Simulation summary

compound & symmetry & theory & remark & net moment [μB/atom] \\
\hline
MnHf$_{8}$Te$_{6}$ & Pmmn & r2SCAN & the magnetic order is undecided & 0.00 \\
Hf$_{2}$NiSi$_{2}$ & C2/m & r2SCAN & - & 0.00 \\
Sr2GaGeN & P21/m & r2SCAN & - & 0.00 \\
Sc$_{6}$Ni$_{2}$Rh & Immm & r2SCAN & - & 0.00 \\
Mn$_{4}$Fe$_{2}$Ga$_{3}$ & I4/mmm & r2SCAN & - & 0.00 \\
cubic KSnCl$_{3}$ & - & r²SCAN+rVV10 & - & 0.00 \\
AgAlGeTe$_{4}$ & I-4 & r²SCAN+rVV10 & - & 0.00 \\
Ti3Ni4As4 & Pm & r2SCAN & - & 0.00 \\
alpha-B & - & r²SCAN+rVV10 & - & 0.00 \\
Fe13Ti7O30 & P1 & r2SCAN & - & 0.09 \\
orthorhombic perovskite SrZrO$_{3}$ & Pnma & SCAN & - & 0.00 \\
stannite Cu$_{2}$ZnGeSe$_{4}$ & I-42m & r2SCAN & - & 0.00 \\
Pb$_{3}$SnTe$_{4}$ & Pm-3m & r²SCAN+rVV10 & - & 0.00 \\
Cs$_{3}$AuPb$_{4}$ & Pmmn & r2SCAN & - & 0.00 \\
alpha-BeH$_{2}$ & - & r2SCAN & - & 0.00 \\
NbAu & Cmme & r2SCAN & - & 0.00 \\
CaAl2Se2S2 & Cccm & r2SCAN & - & 0.00 \\
Mn$_{5}$GeSi$_{2}$ & Amm2 & r2SCAN & - & 1.79 \\
Zn$_{3}$Ga$_{2}$Te$_{6}$ & C2 & r2SCAN & - & 0.00 \\
TiF & R-3m & r²SCAN+rVV10 & - & 0.00 \\
YPt$_{2}$In & P6$_{3}$/mmc & r²SCAN+rVV10 & - & 0.00 \\
CCl$_{2}$F$_{2}$ & Fdd2 & r²SCAN+rVV10 & - & 0.00 \\
HfSnO$_{4}$ & P2/c & r2SCAN & - & 0.00 \\
YFe$_{4}$B & P6/mmm & r2SCAN & - & 1.40 \\
LiFe$_{6}$Ge$_{6}$ & P6/mmm & r2SCAN & - & 0.00 \\
Mg$_{3}$V$_{2}$O$_{8}$ & Cmce & r2SCAN & - & 0.00 \\
monoclinic Cr3Se4 & C2/m & r²SCAN+rVV10 & - & 1.43 \\
K$_{12}$Au$_{5}$Bi & Immm & r2SCAN & the magnetic order is undecided & 0.06 \\
LiC3H2N7·H2O & P-1 & r²SCAN+rVV10 & - & 0.00 \\
Sc$_{2}$CuSi$_{3}$ & Fmmm & r2SCAN & - & 0.00 \\
Ti$_{3}$Ta$_{2}$C$_{4}$ & P-3m1 & r2SCAN & - & 0.00 \\
GeI$_{3}$ & R-3 & r²SCAN+rVV10 & - & 0.00 \\